Computed values

formula, symmetry, case, functional, remark, log10 of the vacancy-to-host-atom ratio at which half of the bromine is trapped at 100 °C, log10 of the vacancy-to-host-atom ratio at which half of the bromine is trapped at 400 °C, log10 of the vacancy-to-host-atom ratio at which half of the bromine is trapped at 800 °C
copper dialuminide, I4/mcm, one Br atom captured by the Cu monovacancy, RPBE on rescaled r²SCAN geometries, "not checked against measurements; the small cell strains the interstitial, raising its energy", -16.2, -9.7, -6.7
W, Im-3m, Br trapped at a vacancy, r²SCAN, "not checked against measurements; the small cell strains the interstitial, raising its energy", -136.6, -76.0, -47.9
titanium disilicide, Fddd, one Br atom captured by the Si monovacancy, r²SCAN, not checked against measurements, -64.3, -35.7, -22.4
nickel monoaluminide, Pm3̄m, one Br atom captured by the Ni monovacancy, r²SCAN+rVV10 on rescaled r²SCAN geometries, "not checked against measurements; the small cell strains the interstitial, raising its energy", -54.2, -30.1, -18.9